DFT results

formula & symmetry & case & method & remark & result \\
\hline
Zr4NiAg & P4/mcc & (101) surface plane, 8.2 Å film & r2SCAN & - & average nearest-neighbor distance 2.668 Å; vertical distance between the film's topmost and bottommost nuclei 6.837 Å; separation of the closest pair of atoms 2.515 Å \\
GdCu2Si2 & I4/mmm & (100) surface plane, 7.9 Å film & PBEsol & - & average nearest-neighbor distance 2.462 Å; vertical distance between the film's topmost and bottommost nuclei 6.201 Å; separation of the closest pair of atoms 2.311 Å \\
ScNiAl4 & P21/m & (110) surface plane, 7.6 Å film & r2SCAN & - & average nearest-neighbor distance 2.477 Å; vertical distance between the film's topmost and bottommost nuclei 6.768 Å; separation of the closest pair of atoms 2.298 Å \\
SrMgZnGa2 & I-4m2 & (100) surface plane, 6.5 Å film & r2SCAN & - & average nearest-neighbor distance 2.731 Å; vertical distance between the film's topmost and bottommost nuclei 4.576 Å; separation of the closest pair of atoms 2.536 Å \\
Mg3RhCu2In3 & P-62m & (10-10) surface, 13.1 Å film & r2SCAN & - & average nearest-neighbor distance 2.686 Å; vertical distance between the film's topmost and bottommost nuclei 11.67 Å; separation of the closest pair of atoms 2.616 Å \\
CoAsO4 & Imma & (110) surface plane, 6.0 Å film & HSE06 & - & average nearest-neighbor distance 1.788 Å; vertical distance between the film's topmost and bottommost nuclei 4.303 Å; separation of the closest pair of atoms 1.716 Å \\
Ti2ZnN MAX phase & - & (10-10) surface plane, 10.3 Å film & r2SCAN & - & average nearest-neighbor distance 2.186 Å; vertical distance between the film's topmost and bottommost nuclei 8.836 Å; separation of the closest pair of atoms 2.026 Å \\
Mg5Ag4Cu & P4/mmm & (110) surface, 9.1 Å film & r2SCAN & - & average nearest-neighbor distance 2.760 Å; vertical distance between the film's topmost and bottommost nuclei 7.064 Å; separation of the closest pair of atoms 2.601 Å \\
SmZn2Al2 & I4/mmm & (100) surface plane, 8.3 Å film & PBEsol & not the ground state & average nearest-neighbor distance 2.634 Å; vertical distance between the film's topmost and bottommost nuclei 6.365 Å; separation of the closest pair of atoms 2.399 Å \\
CaPtAl & P4/nmm & (100) surface plane, 4.2 Å film & r2SCAN & - & average nearest-neighbor distance 2.569 Å; vertical distance between the film's topmost and bottommost nuclei 3.020 Å; separation of the closest pair of atoms 2.434 Å \\
La9Ga4 & I4/m & (101) surface, 4.7 Å film & r2SCAN & - & average nearest-neighbor distance 3.035 Å; vertical distance between the film's topmost and bottommost nuclei 3.796 Å; separation of the closest pair of atoms 2.963 Å \\
VPd2Ag & P4/mmm & (110) surface plane, 3.9 Å film & r2SCAN & - & average nearest-neighbor distance 2.650 Å; vertical distance between the film's topmost and bottommost nuclei 2.009 Å; separation of the closest pair of atoms 2.596 Å \\
Ta5Nb2 & - & thin film exposing the (101) face, about 10 Å thick ({710} on the underlying cubic axes), with V for the outermost Ta & PBEsol & - & average nearest-neighbor distance 2.713 Å; height difference Δz between the highest and lowest atoms 8.513 Å; substituent–host NN distance in the slab 2.585 Å \\
SrIn2I4 & C2/m & (001) surface plane, 16.4 Å film & HSE06 & - & average nearest-neighbor distance 3.276 Å; vertical distance between the film's topmost and bottommost nuclei 14.42 Å; separation of the closest pair of atoms 3.248 Å \\
Sr2AsI & R-3m & (11-20) surface plane, 4.6 Å film & HSE06 & - & average nearest-neighbor distance 3.021 Å; vertical distance between the film's topmost and bottommost nuclei 2.622 Å; separation of the closest pair of atoms 2.927 Å \\
Hf3ZrC2Sn2 & P3m1 & (11-20) surface plane, 6.6 Å film & r2SCAN & - & average nearest-neighbor distance 2.371 Å; vertical distance between the film's topmost and bottommost nuclei 5.069 Å; separation of the closest pair of atoms 2.130 Å \\
Sc2Pt2Ga & - & (100) film, about 8 Å thick (on the ordered crystal's own axes), with Sn for the outermost Ga & PBEsol & - & average nearest-neighbor distance 2.624 Å; height difference Δz between the highest and lowest atoms 7.118 Å; substituent–host NN distance in the slab 2.852 Å \\
GeAsSe & C2/m & ultrathin sheet, 3 layers & HSE06+D3 & - & average nearest-neighbor distance 2.401 Å; height difference Δz between the highest and lowest atoms 15.13 Å; average spacing between adjacent layers 5.866 Å \\
V8Au & I4/mmm & (101) surface, 11.6 Å film & r2SCAN & - & average nearest-neighbor distance 2.460 Å; vertical distance between the film's topmost and bottommost nuclei 10.16 Å; separation of the closest pair of atoms 2.259 Å \\
Ge5Si3C2 & Imm2 & (100) surface, 5.4 Å film & r2SCAN & doubtful: the cell's symmetry or starting geometry may have kept it from a lower structure & average nearest-neighbor distance 2.118 Å; separation of the closest pair of atoms 1.457 Å \\
cadmium hexafluorozirconate & Fm-3m & (001) surface plane, 8.4 Å film & HSE06 & - & average nearest-neighbor distance 2.025 Å; vertical distance between the film's topmost and bottommost nuclei 8.469 Å; separation of the closest pair of atoms 1.897 Å \\
MgScZr2 & Pmm2 & (110) surface, 5.1 Å film & r2SCAN & - & average nearest-neighbor distance 2.936 Å; vertical distance between the film's topmost and bottommost nuclei 2.719 Å; separation of the closest pair of atoms 2.789 Å \\
YHfIr2 & P4/mmm & (110) surface plane, 9.1 Å film & r2SCAN & - & average nearest-neighbor distance 2.773 Å; vertical distance between the film's topmost and bottommost nuclei 7.448 Å; separation of the closest pair of atoms 2.638 Å \\
TiRhPtAu & I-4m2 & (100) surface plane, 7.9 Å film & r2SCAN & - & average nearest-neighbor distance 2.661 Å; vertical distance between the film's topmost and bottommost nuclei 6.350 Å; separation of the closest pair of atoms 2.571 Å \\